CuSn$_{2}$TeS$_{3}$ [R-3m, #166] by r²SCAN+rVV10 -> shear modulus G 21.5 GPa, elastic modulus 56.2 GPa, Poisson ratio 0.31, density ρ 5.17 g/cm3, modulus of hydrostatic compression 43.0 GPa, universal anisotropy 2.3
TiMoSn$_{4}$ intermetallic [I4/mcm, #140] by r2SCAN -> shear modulus G 64.4 GPa, elastic modulus 160 GPa, Poisson ratio 0.25, density ρ 7.90 g/cm3, modulus of hydrostatic compression 105 GPa, universal anisotropy 0.09
C$_{10}$H$_{8}$Ag$_{3}$ClN$_{2}$O$_{4}$S$_{2}$ [C2/c, #15] by r²SCAN+rVV10 -> shear modulus G 5.7 GPa, elastic modulus 15.7 GPa, Poisson ratio 0.38, density ρ 3.02 g/cm3, modulus of hydrostatic compression 20.4 GPa, universal anisotropy 6.3
lanthanum zinc antimonide LaZn$_{2}$Sb$_{2}$ [P-3m1, #164] by r²SCAN+rVV10 -> shear modulus G 22.9 GPa, elastic modulus 61.0 GPa, Poisson ratio 0.33, density ρ 6.55 g/cm3, modulus of hydrostatic compression 61.1 GPa, universal anisotropy 1.7
Y$_{2}$MgPt$_{4}$Ga$_{3}$ intermetallic [P-4m2, #115] by r2SCAN -> shear modulus G 38.8 GPa, elastic modulus 106 GPa, Poisson ratio 0.37, density ρ 10.7 g/cm3, modulus of hydrostatic compression 132 GPa, universal anisotropy 1.1
Rb3V5O14 [P31m] by r2SCAN -> shear modulus G 22.0 GPa, elastic modulus 56.1 GPa, Poisson ratio 0.28, density ρ 3.50 g/cm3, modulus of hydrostatic compression 25.8 GPa, universal anisotropy 2.7
MgIr$_{5}$Ga$_{4}$ intermetallic [P4/mmm, #123] by r2SCAN -> shear modulus G 96.2 GPa, elastic modulus 252 GPa, Poisson ratio 0.31, density ρ 15 g/cm3, modulus of hydrostatic compression 222 GPa, universal anisotropy 0.03
La$_{3}$Rh$_{4}$Al$_{2}$ intermetallic [C2/m, #12] by r2SCAN -> shear modulus G 18.1 GPa, elastic modulus 51.2 GPa, Poisson ratio 0.41, density ρ 7.66 g/cm3, modulus of hydrostatic compression 96.2 GPa, universal anisotropy 1.5